Simulation summary

[r2SCAN+rVV10] Cd2Hg2SSe3 [Pm]: formation energy per atom = -0.5 eV per atom
[PET-OMAD-S (machine-learned potential)] WAl [Fd-3m]: energy relative to the P4/nmm phase = 104.4 meV per atom
[PET-OMAD-S (machine-learned potential)] HfNi5 [Cmmm], -1.5% biaxial strain in the (100) plane: wavenumber of the lowest-lying optical phonon at the Brillouin zone centre (negative if imaginary) = 124.8 cm^-1
[WC] C2SiTi [R3m, No. 160], at 3 GPa: average volume per atom = 12 A^3/atom
[LDA] Se5TeTi3 [P3m1, No. 156] (remark: doubtful: it includes the strain energy of another functional's geometry): formation energy per atom = -1.1 eV per atom
[PBEsol+D3(BJ)] AuCNO [Cmcm, No. 63]: average volume per atom = 14 A^3/atom
[r²SCAN] HfHgTi [P4/nmm, No. 129]: formation energy per atom = 0.0 eV per atom
[PET-OMat-S (machine-learned potential)] Si13C [I-4m2] (remark: without LO-TO splitting): ω_max(Γ) = 569 cm^-1